Calculated properties

crystal  case  method  remark  result
a-InGaZnO₄  Ga atom (with a share of the trapped electrons; neighbours O at 1.82, 1.87 and 1.94 Å; nearest metal In at 2.57 Å; 2.69 Å from the defect) at an O vacancy holding one H (charge -1; as H on metal; the missing O was bonded to 1 In, 1 Ga and 2 Zn; nearest metals Zn at 1.9 Å, Zn at 2.1 Å, In at 2.7 Å, Ga at 2.7 Å and Zn at 3.1 Å)  r2SCAN  such values missed their lab check; a learned potential made the glass; metals trap two of the electrons, and in HSE06 such forms are almost never as stable as charge +1; the sign means little, as η is near 1  quadrupole coupling C_Q of ⁷¹Ga -20.2 MHz; field-gradient asymmetry η 0.91
a-Ga₂O₃  Ga atom (bonded to 5 O at 1.87 to 1.99 Å), defect-free, quenched sample 2  r2SCAN with semicore states  such values missed their lab check; a learned potential made the glass  quadrupole coupling C_Q of ⁷¹Ga -8.7 MHz